DFT results

melt-quenched amorphous InGaZnO4 (quench rate 270 K/ps), O atom (neighbours Ga at 1.87 Å (which has 3 O), Zn at 2.04 Å (4 O), In at 2.18 Å (5 O), In at 2.29 Å (6 O); 3.25 Å from the defect) at an O vacancy (charge 0; the missing O was bonded to 1 In and 2 Ga; nearest metals Ga at 1.7 Å, In at 2.0 Å, Ga at 2.1 Å, Ga at 3.0 Å and Zn at 3.3 Å), 1 eV broadening, energy scale calibrated to ZnO's measured peak by LAK with a full core hole on r2SCAN geometries (remark: such values missed their lab check; a learned potential made the glass) => onset of the O K-edge absorption (where the cross-section reaches 0.25 Mb) 531.41 eV, centroid of the O K-edge absorption (over 528 to 548 eV) 538.71 eV, peak energy of the O K-edge absorption (1st of 3 peaks) 533.8 eV, peak energy of the O K-edge absorption (2nd of 3 peaks) 537.7 eV, peak energy of the O K-edge absorption (3rd of 3 peaks) 538.9 eV
methylated a-SiO2 (SiOCH model) with 2.8 Si-CH3 and 1.4 OH per nm², reaction Mo(MeCp)(CO)2(NO) → Mo(MeCp)(CO)(NO)* + CO (Mo(MeCp)(CO)2(NO) = dicarbonyl(methylcyclopentadienyl)(nitrosyl)molybdenum), 1.45 nm² cell by ωB97M-V//r2SCAN+rVV10 (remark: r2SCAN+rVV10 missed its lab check on barriers; from a constrained structure, not a true saddle; one patch of a glass that a learned potential made; the slab may have a lower form) => activation barrier (from the adsorbed state) 1.79 eV, transition-state energy (relative to the separated reactants) 0.86 eV